Simulation summary

amorphous phase of InGaZnO4 (3 K/ps quench), O atom (bonded to 2 In and 2 Ga; 3.37 Å from the defect) at interstitial H (charge +1; as a hydroxyl; nearest metals Ga at 2.5 Å, Zn at 2.7 Å, Zn at 2.7 Å, In at 2.8 Å and Zn at 2.8 Å); LAK on r2SCAN geometries (remark: such values missed their lab check; a learned potential made the glass); nuclear quadrupole coupling constant C_Q of ¹⁷O -1.84 MHz
a-InGaZnO (In:Ga:Zn = 1:1:2), O atom (bonded to 2 In, 1 Ga and 1 Zn; 2.91 Å from the defect) at an O vacancy (charge +2; the missing O was bonded to 1 Ga and 2 Zn; nearest metals Zn at 1.9 Å, Zn at 2.1 Å, Ga at 2.6 Å, Ga at 3.1 Å and Zn at 3.2 Å); HSE06 on r2SCAN geometries (remark: such values missed their lab check; a learned potential made the glass); nuclear quadrupole coupling constant C_Q of ¹⁷O 4.03 MHz
a-InGaZnO (In:Ga:Zn = 2:1:1), O atom (bonded to 2 In, 1 Ga and 1 Zn; 3.82 Å from the defect) at an O vacancy holding two H (charge 0; as two H on metals; the missing O was bonded to 2 In and 2 Zn; nearest metals Zn at 2.0 Å, In at 2.1 Å, In at 2.2 Å, Zn at 2.5 Å and Zn at 3.4 Å); DFT (r2SCAN) (remark: such values missed their lab check; a learned potential made the glass); nuclear quadrupole coupling constant C_Q of ¹⁷O 1.83 MHz; quadrupolar asymmetry parameter η_Q 0.41
a-InGaZnO (In:Ga:Zn = 4:2:3), O atom (bonded to 3 In and 1 Ga; 2.54 Å from the defect) at an O vacancy holding one H (charge +1; as H on metal; the missing O was bonded to 3 In; nearest metals In at 2.1 Å, In at 2.2 Å, In at 2.4 Å, In at 3.1 Å and In at 3.2 Å); LAK on r2SCAN geometries (remark: such values missed their lab check; a learned potential made the glass); nuclear quadrupole coupling constant C_Q of ¹⁷O -2.05 MHz
a-InGaZnO (In:Ga:Zn = 4:1:1), O atom (bonded to 4 In at 2.10 to 2.23 Å), defect-free, melt-quenched sample 2; LAK on r2SCAN geometries (remark: such values missed their lab check; a learned potential made the glass; the sign means little, as η is near 1); nuclear quadrupole coupling constant C_Q of ¹⁷O -2.51 MHz
a-InGaZnO (In:Ga:Zn = 3:1:1), O atom (bonded to 4 In at 2.16 to 2.50 Å), defect-free, melt-quenched sample 4; r2SCAN with semicore states (remark: such values missed their lab check; a learned potential made the glass); nuclear quadrupole coupling constant C_Q of ¹⁷O 2.45 MHz
In-Zn-O in the amorphous phase (In:Zn at. ratio 2:1), O atom (bonded to 2 In and 1 Zn; 3.14 Å from the defect) at an O vacancy (charge +2; the missing O was bonded to 3 In; nearest metals In at 2.1 Å, In at 2.6 Å, In at 3.4 Å, In at 3.5 Å and In at 3.5 Å); DFT (r2SCAN) (remark: such values missed their lab check; a learned potential made the glass); nuclear quadrupole coupling constant C_Q of ¹⁷O 4.44 MHz; quadrupolar asymmetry parameter η_Q 0.74
amorphous In-Zn oxide (In:Zn = 5:1), O atom (bonded to 4 In; 2.79 Å from the defect) at interstitial H (charge +1; as a hydroxyl; nearest metals In at 2.6 Å, In at 2.7 Å, In at 2.7 Å, In at 2.8 Å and In at 3.0 Å); LAK on r2SCAN geometries (remark: such values missed their lab check; a learned potential made the glass); nuclear quadrupole coupling constant C_Q of ¹⁷O -1.14 MHz